First-principles data

[r²SCAN+rVV10] unsupported (111) nanosheet comprising 6 cationic layers of orthorhombic Pca21-Hf₀.₅Zr₀.₅O₂, polar axis c, Hf and Zr in alternate planes, with 1 × (OH⁻ added on the positive face and H⁺ added on the negative face), doped with 1 Sr for Hf and 1 O vacancy per 45 Å² cell, dopants in the outermost cation layer at the polarization's negative face (remark: not checked against measurements; includes a lasting rearrangement of the host): solution energy (taking up rock-salt SrO and giving off monoclinic HfO2) = -1.395 eV per Sr
[DD-PBE0 on HSE06 geometries] wurtzite AlN in P6₃mc, pair made of a substitutional S impurity at the N site and a vacant Al site (S_N–Va_Al), charge 0, spin 1, about Cs symmetry, nucleus: N with 4 Al at 1.89 to 1.90 Å, 2.9 Å from the atom with the most spin, mean of 2 alike, the lower in isotropic coupling's size of 2 such: isotropic ¹⁴N hyperfine coupling a = 1.71 MHz, axial ¹⁴N hyperfine coupling b (A∥ = a + 2b) = 0.91 MHz, quadrupole coupling eQVzz/h of ¹⁴N = -0.04 MHz, net spin on the atom (in its Voronoi cell) = 0.030 electrons
[ωB97M-V/C-PCM//B3LYP-D4] neutral aqueous hydrolysis of In(OH)₂(H₂O)–OIn(OH)₂(H₂O) (a cluster mimicking In₂O₃) at the In–O bond, 3 further explicit waters, in pure water, hydrolysis (remark: this method missed its lab check; the change with temperature is unreliable; the metal has fewer neighbors than in many solids, so may react far more easily than its film; the metal may hold too few waters; ωB97M-V's barriers on metals are below measured ones; forms with a further bridge, which can be much lower, were left out): log10 of the Eyring rate per bond in s⁻¹ (80 °C, in pure water) = 7.9, log10 of the Eyring rate per bond in s⁻¹ (160 °C, in pure water) = 8.7
[harmonic transition-state theory on RPBE//rev-vdW-DF2] reaction Sc(Me-amd)Cp2* + H* → Sc(Me-amd)(Cp)* + CpH* on Al/Sc-terminated Al3Sc(111) precovered with 6.9 H per nm², 2.03 nm² cell, Me-amd: N,N'-dimethylacetamidinate (remark: the layer rearranges into a higher form than its reference, and a lower one may exist; the search may have missed a lower arrangement of the layer; the barrier may be too low, as DFT didn't follow the whole path; DFT didn't follow the whole path; the saddle is mainly another motion than the bond's breaking; may be too fast, as any rise to the separated fragments isn't counted): log10 of the forward rate constant in s⁻¹ (200 °C, per site at unit coverages) = -3.2, log10 of the forward rate constant in s⁻¹ (300 °C, per site at unit coverages) = -0.4, log10 of the forward rate constant in s⁻¹ (400 °C, per site at unit coverages) = 1.6
[r²SCAN+rVV10] (101) surface of α-cristobalite SiO₂ with a single-silanol density of 4.9 nm⁻², etch step (*NH)2(*O)SiF + HF(g) + HF(g) → (*NH)2SiF2 + *OH + HF(g) (HF breaking the Si-O back bond, with a second HF as the proton's relay; NH in place of two of the site's O neighbours), 1.63 nm² cell (remark: not checked against measurements): co-adsorption energy of both molecules before reaction (negative if bound) = -1.44 eV, reaction energy (from the separated reactants to the separated products) = -0.07 eV, reaction energy (from the separated reactants to the separated products, at the best site found) = -0.24 eV, reaction energy (from the separated reactants to the adsorbed products, before desorption) = -0.62 eV
[PBE0-D3(BJ) on r²SCAN+rVV10 geometries] Ga₂O₃ in the amorphous state, one triplet O2 molecule (remark: not checked against measurements; a learned potential made the glass; the search can miss sites where the gas takes an electron or reacts): solution energy at the lowest site (from the free gas, negative if bound, median over 5 cells) = 0.83 eV
[RPBE//r²SCAN+rVV10] amorphous ZrF4, reaction Zr* + 4 F* + 2 Si(CH3)3(OCH3)(g) → Zr vacancy + ZrF2(OCH3)2(g) + 2 SiF(CH3)3(g) at a top Zr atom (originally bonded to 6 F), 1.39 nm² cell (remark: r2SCAN+rVV10 missed its lab check on which materials etch; one site of one small amorphous model): overall reaction energy per atom removed = 1.03 eV
[RPBE] O dangling bond (backed by one Si) near the interface of SiO₂ on Si₀.₅Ge₀.₅(001) strained to Si, 5.3 Å into the amorphous SiO2 from interface 1, total charge 0, reaction: O-H + H′2 → O-H′ + HH′ (remark: one path at one site in one model; the products have a lower arrangement; the same calculation in HSE06 missed its lab check): reverse barrier = 2.79 eV